Simulation summary

am-Al₂O₃ with 7.2 F per nm² of surface, reaction Al* + 3 F* + 3 C2H6(g) → Al vacancy + Al(C2H5)3(g) + 3 HF(g) at a top Al atom (originally bonded to 2 O and 2 F), simulation cell with a 1.11 nm² cross-section parallel to the surface by HSE06-D3(BJ)//r2SCAN+rVV10 (remark: r2SCAN+rVV10 missed its lab check on which materials etch; one patch of a glass that a learned potential made; the surface is metastable, as it has a lower form) → ΔE_rxn per atom removed (overall reaction) 9.08 eV
amorphous In-Ga mixed oxide with a molar In-to-Ga ratio of 1:5, In atom (neighbours O at 2.06, 2.09, 2.16, 2.17, 2.27 and 2.29 Å; nearest metal Ga at 2.92 Å; 6.08 Å from the defect) at an O vacancy holding one H (charge 0; as H on metal; the missing O was bonded to 3 Ga; nearest metals Ga at 1.8 Å, Ga at 2.1 Å, Ga at 2.3 Å, Ga at 3.2 Å and Ga at 3.3 Å) by DFT (r2SCAN) (remark: not checked against measurements; a learned potential made the glass; it may ionize in a larger cell; this method's Ga and In couplings were 30 to 70% too small in two measured radicals; the isotropic part lacks core polarization; this form is never the stable one in HSE06) → isotropic hyperfine constant A_iso of ¹¹⁵In 67.1 MHz, principal ¹¹⁵In hyperfine coupling constant of least magnitude 66.2 MHz, middle eigenvalue of the In-115 hyperfine matrix (ordered by magnitude) 66.6 MHz, principal hyperfine parameter Aii of ¹¹⁵In (largest in magnitude) 68.7 MHz
amorphous In-Ga-Zn oxide (In:Ga:Zn = 2:1:1), O atom (bonded to 2 In and 2 Zn; 3.18 Å from the defect) at an O vacancy holding two H (charge 0; as two H on metals; the missing O was bonded to 2 In and 2 Zn; nearest metals Zn at 2.0 Å, In at 2.1 Å, In at 2.2 Å, Zn at 2.5 Å and Zn at 3.4 Å) by HSE06 on r2SCAN geometries (remark: such values missed their lab check; a learned potential made the glass) → ¹⁷O C_Q -3.87 MHz
HfCl4 adsorbed on bare C54-TiSi2(001), coverage 0.64 per nm², intact by r2SCAN+rVV10 (remark: not checked against measurements; partly dissociated, with a bond stretched by over 18%; the thin slab distorts; the surface is metastable, as it has a lower form) → adsorption energy (negative if bound) -3.50 eV